DFT results

amorphous Si₁₉.₃Mg₈.₇Al₈B₁.₉O₆₂.₁ / r²SCAN (remark: a learned potential made the glass) / static dielectric constant: 5.76
amorphous Si94Al6 oxynitride with 83% N / r²SCAN (remark: a learned potential made the glass) / static dielectric constant: 8.22
amorphous B₁₉.₉Si₈.₄Al₆.₉La₃.₁O₆₁.₇ / r²SCAN (remark: a learned potential made the glass) / static dielectric constant: 5.35
amorphous arsenic-selenium (19 at.% As and 81 at.% Se) / r²SCAN (remark: a learned potential made the glass) / static dielectric constant: 10.6
amorphous Si₂₆.₇Na₁₃.₂O₆₀.₁ / r²SCAN (remark: a learned potential made the glass) / static dielectric constant: 5.72
amorphous Zn79In11Si10 oxide / r²SCAN (remark: a learned potential made the glass) / static dielectric constant: 11.0
amorphous Si₁₅.₉B₉.₃Al₇La₆.₆O₅₀.₇N₁₀.₄ / r²SCAN (remark: a learned potential made the glass) / static dielectric constant: 8.28
amorphous Si₂₂Ca₉.₃La₅.₉B₅.₁O₃₃.₅N₂₄.₂ / r²SCAN (remark: a learned potential made the glass) / static dielectric constant: 10.7
amorphous Al₁₉.₄Ge₁₇.₂O₆₃.₄ / r²SCAN (remark: a learned potential made the glass) / static dielectric constant: 9.22
amorphous Al₂₃Hf₁₈.₁O₃₅.₃N₂₃.₆ / r²SCAN (remark: a learned potential made the glass) / static dielectric constant: 15.2
amorphous (Hf₀.₅₆Ti₀.₂₃Si₀.₂₁)O₂ / r²SCAN (remark: a learned potential made the glass) / static dielectric constant: 15.9
amorphous Ti85La10Hf5 oxide / r²SCAN (remark: a learned potential made the glass) / static dielectric constant: 29.9
amorphous germanium-tellurium-selenium (23 at.% Ge, 39 at.% Te and 38 at.% Se) / r²SCAN (remark: a learned potential made the glass) / static dielectric constant: 14.5
amorphous germanium-silicon-selenium (40 at.% Ge, 22 at.% Si and 38 at.% Se) / r²SCAN (remark: a learned potential made the glass) / static dielectric constant: 13.8
amorphous Al76Y24 oxide / r²SCAN (remark: a learned potential made the glass) / static dielectric constant: 11.3
amorphous germanium-antimony-selenium (5 at.% Ge, 38 at.% Sb and 57 at.% Se) / r²SCAN (remark: a learned potential made the glass) / static dielectric constant: 24.8